Calculated properties

polar AbA BcB configuration of parallel bilayer WS₂, sites lettered from the bottom, anions in capitals, doped by two symmetric gates, carriers at 300 K, atoms held fixed by LDA (remark: not checked against measurements) => fraction of the 2DEG in layer 1 from the bottom at sheet density n_s = 0.3×10¹³ cm⁻² 0.61, fraction of the 2DEG in layer 2 from the bottom at sheet density n_s = 0.3×10¹³ cm⁻² 0.39, fraction of the 2DEG in layer 1 from the bottom at sheet density n_s = 1×10¹³ cm⁻² 0.60, fraction of the 2DEG in layer 2 from the bottom at sheet density n_s = 1×10¹³ cm⁻² 0.40, fraction of the 2DEG in layer 1 from the bottom at sheet density n_s = 3×10¹³ cm⁻² 0.58, fraction of the 2DEG in layer 2 from the bottom at sheet density n_s = 3×10¹³ cm⁻² 0.42